Simulation summary

1. beta-Ga$_{2}$O$_{3}$ (#12), $\mathrm{Sb_{Ga}}$, charge state +2, at the Ga site coordinated by 6 O at 1.94–2.07 Å: r²SCAN (remark: such values missed their lab check, which had only other elements) initial-state Ga 2p core-level shift (CLS) in binding energy vs. pristine bulk, mean over 2 atoms 3.1 Å from the defect centre 0.94 eV, initial-state Ga 2p core-level shift (CLS) in binding energy vs. pristine bulk, mean over 2 atoms 3.2 Å from the defect centre 0.91 eV, initial-state ΔE$_{B}$(Ga 2p), defective minus perfect crystal, for a single atom 3.4 Å from the defect centre (lower signed value of 2 site types there) 0.73 eV, initial-state ΔE$_{B}$(Ga 2p) w.r.t. perfect crystal (avg. of 3 atoms at r = 3.4 Å from defect center, higher-valued of 2 site types at this r) 0.84 eV
2. zinc-blende GaAs (F-43m), N on As's site, charge 0: r²SCAN (remark: such values missed their lab check, which had only other elements; one k-point can split like atoms by about 0.3 eV) initial-state Ga 2p core-level shift (CLS) in binding energy vs. pristine bulk, mean over 4 atoms 2.1 Å from the defect centre 0.45 eV, initial-state Ga 2p core-level shift (CLS) in binding energy vs. pristine bulk, mean over 4 atoms 4.7 Å from the defect centre -0.08 eV
3. wurtzite GaN (P63mc), Sn on Ga's site next to interstitial F, charge 0: r²SCAN (remark: such values missed their lab check, which had only other elements) initial-state Ga 2p core-level shift (CLS) in binding energy vs. pristine bulk, mean over 2 atoms 2.5 Å from the defect centre -0.09 eV, Ga 2p XPS binding energy shift from the pristine host (initial-state approximation, one atom 2.7 Å away from the defect center) 0.10 eV, Ga 2p XPS binding energy shift from the pristine host (initial-state approximation, one atom 2.8 Å away from the defect center) 0.10 eV, Ga 2p XPS binding energy shift from the pristine host (initial-state approximation, one atom 3.5 Å away from the defect center) -0.03 eV, initial-state Ga 2p core-level shift (CLS) in binding energy vs. pristine bulk, mean over 3 atoms 4.1 Å from the defect centre 0.16 eV, initial-state Ga 2p core-level shift (CLS) in binding energy vs. pristine bulk, mean over 2 atoms 4.8 Å from the defect centre -0.21 eV